First-principles data

amorphous-phase InGaZnO$_{4}$, O atom (bonded to 1 In and 3 Zn; 3.43 Å from the defect) at an O vacancy (charge +2; the missing O was bonded to 3 In and 1 Zn; nearest metals In at 2.2 Å, Zn at 2.3 Å, In at 2.4 Å, In at 2.6 Å and Ga at 3.1 Å) by DFT (r2SCAN) (remark: such values missed their lab check; a learned potential made the glass) -> quadrupole coupling C_Q of ¹⁷O -1.45 MHz, field-gradient asymmetry η 0.77
W (110), bare, reaction Hf(NMe2)4 → C8H23HfN4* + H* (by C-H scission; Hf(NMe2)4 = tetrakis(dimethylamido)hafnium) at a full inhibitor layer of 1,3-dimethylimidazol-2-ylidene (bound by IMe → C5H7N2* + ½ H2; 3.4 per nm²), slab cell with a surface area of 1.48 nm² by r2SCAN+rVV10 -> Bader charge of the reacting W atom at the transition state 0.21 e, Bader charge of the reacting C atom at the transition state 0.17 e, Bader charge of the reacting H atom at the transition state -0.26 e